Compound, Symmetry, System, Theory, Remark, Result, lab value
KAuSeS, Pmc2₁, -, r²SCAN+D3(BJ), doubtful: it includes the strain energy of another functional's geometry, heat of formation -0.7 eV/atom, -
In₂NiCu, P4/mmm, on the lattice of Mg2NiCu, DFT-r2SCAN, -, phonon-limited basal-plane resistivity at room temperature 5.870 μΩ-cm; phonon-limited resistivity along the c axis at room temperature 6.094 μΩ-cm; dimensionless electron–phonon coupling λel-ph 0.245; mean free path le of conduction electrons at room temperature 22.47 nm, -
Hg2Zn3Se4Te, R3m, +1% biaxial strain in the (0001) plane, DFT-r2SCAN, -, lattice strain Δd/d0 of the (0001) planes -0.719 %, -
V2AlC, R-3m, -, DFT-r2SCAN, -, calculated density 4.843 g cm⁻³; average distance from each atom to its closest neighbor 2.198 Å; a 2.894 Å; cell parameter along the c axis 19.98 Å; minimum nearest-neighbour distance for V 2.002 Å, "V2AlC (MAX phase, P63/mmc): density 4.87 g/cm³ (single crystal, theoretical density from lattice constants)"
Ba₂CuAgGe₆, Amm2, -, DFT-r2SCAN, -, cell volume per atom 22 Å³/atom, -
Heusler TiRu2Sn, Fm-3m, -, WC, -, density of states within about 0.2 eV of the Fermi energy 0.174 states/eV per atom; avg. Fermi velocity vF 2.018 10⁵ m/s, -
GeBi2SeTe3, R3m, +1.2% biaxial strain in the (11-20) plane, r²SCAN+rVV10, -, "E(ε) − E(0) 1.756 meV per atom; average in-plane normal stress (+ tensile, − compressive) 0.730 GPa", -
BaZn₄GeSi₂, P4/mmm, -, DFT-r2SCAN, -, density of states within about 0.2 eV of the Fermi energy 0.202 states/eV per atom, -